DFT results

Crystal	Space group	Case	Method	Remark	Result
diamond (carbon)	-	vanadium substitutional, charge state +1, off-center V, free-carrier scattering neglected, defect concentration 1×10²⁰ cm⁻³	HSE06 (partly with r2SCAN force constants) + T-matrix and Boltzmann transport	the same calculation in r2SCAN missed its lab check on dopants that give free carriers; from a small supercell, whose images affect the defect strongly	relative decrease in lattice thermal conductivity κL at 300 K 76 %; excess thermal resistivity at 300 K 1.2 m K/kW
dissociation of adsorbed CHCO into adsorbed CHC and O on Co(0001)	-	-	optB88-vdW//rev-vdW-DF2	not checked against measurements	reaction energy with each species adsorbed separately -0.45 eV
dissociative ionization of gaseous Rh(CO)2(NO) to Rh(CO)2⁺ + NO + 2e⁻ by electron impact	-	-	ωB97M-V//ωB97X-D3(BJ)	not checked against measurements; unsure, as CCSD(T) disagrees; a ground state's spin is unsure	thermochemical threshold Eth(0 K) 9.24 eV
aqueous equilibrium [TeO(OH)2(H2O)] + Cl⁻ + H2O + H⁺ ⇌ [TeCl(OH)3(H2O)2]	-	-	r2SCAN-D4/SMD//B3LYP-D4 with no outer waters and a literature proton hydration energy	not checked against measurements, and ωB97M-V/SMD's mean absolute error on binding constants is 8.1 log units	log K at 25 °C 9.3
InGaZnO4 (amorphous, low density, 5.24 g/cm³)	-	Ga atom (bonded to 4 O; 3.79 Å from the defect) at interstitial H (charge -1; as a hydroxyl; nearest metals Zn at 2.5 Å, In at 2.7 Å, In at 2.7 Å, Zn at 3.1 Å and In at 3.3 Å)	LAK on r2SCAN geometries	such values missed their lab check; a learned potential made the glass; it may ionize in a larger cell; metals trap two of the electrons, and in HSE06 such forms are almost never as stable as charge +1; includes a lasting rearrangement of the glass	⁷¹Ga quadrupolar coupling constant C_Q 20.2 MHz
interstitial H in amorphous Ga-Zn oxide (Ga:Zn = 5:1)	-	174-atom sample no. 7, Fermi level at the conduction band minimum, against ½H2	hybrid DFT (HSE06)	a learned potential made the glass; not checked against measurements	E_form (q = +1, most stable site) -0.05 eV; formation energy at the energetically preferred site for net charge -1, taking only the hydride form for the -1 state 0.54 eV
Ni3Ga intermetallic	Pm-3m, no. 221	shear displacement of 1/2[1-10] across the (111) slip plane, interplanar spacing 2.04 Å at the slip plane	RPBE on r2SCAN geometries	not checked against measurements	γus (normal and lateral relaxation) 380 mJ/m²
cyclo[C(CH2CH3)(SiH3)CHCHCHCH]* → EtCp* + SiH3* on Si-terminated CoSi2(111)	-	-	rev-vdW-DF2	not checked against measurements	reaction energy with each species adsorbed separately -1.20 eV
one In atom replacing one Si atom 0.4 Å under the Si-terminated (10-12) face of NbSi2	-	-	BEEF-vdW on rescaled rev-vdW-DF2 geometries	the same calculation in rev-vdW-DF2 missed its lab check on pure metals	substitutional incorporation energy (In source: gaseous InH3 minus 3/2 H2, Si sink: crystalline Si) -1.77 eV; seg. energy (ref. like site at depth 4.1 Å, negative favors this site) -1.83 eV
gaseous HfCl4	-	name: hafnium tetrachloride	ωB97M-V//ωB97X-D3(BJ)	-	Hf(5d) character of the attached electron's orbital at the anion's equilibrium geometry 60 %; Hf(6s) character of the attached electron's orbital at the anion's equilibrium geometry 20 %; Cl(3p) character of the attached electron's orbital at the anion's equilibrium geometry 10 %; contribution from outside the free atoms' occupied shells to the extra electron's orbital in the optimised anion 9 %; r_rms of the extra electron's orbital in the relaxed anion 1.7 angstrom
reaction CClI2(g) → CI2(g) + Cl(g)	-	-	r2SCAN-D4//ωB97X-D3(BJ)	not checked against measurements	bond dissociation energy (BDE) at 0 K 3.20 eV
amorphous In-Ga-Zn oxide (In:Ga:Zn = 1:2:1)	-	O atom (bonded to 2 Ga and 1 Zn; to 2 Ga and 2 Zn without the defect; 3.03 Å from the defect) at an O vacancy (charge 0; the missing O was bonded to 1 In, 2 Ga and 1 Zn; nearest metals In at 1.4 Å, Ga at 1.8 Å, Zn at 2.5 Å, Ga at 2.5 Å and Ga at 3.5 Å)	LAK on r2SCAN geometries	such values missed their lab check; a learned potential made the glass	NQCC C_Q for ¹⁷O 2.93 MHz